At the r²SCAN level, monoclinic Se2TeZr2 [C2/c] shows an interband ε2 averaged over 800–2500 nm of 17.
According to r²SCAN, trigonal copper indium sulfide [P3m1] has a normalized first moment of the occupied S 3p projected density of states about EF of -4.73 eV.
At the r²SCAN level, rhombohedral Cr3Mn4Se8 [R-3m] shows a net magnetization of 0.7 μB per atom.
At the r²SCAN level, monoclinic CuGe2MgO6 [C2/c] shows a calculated bandgap of 1.1 eV.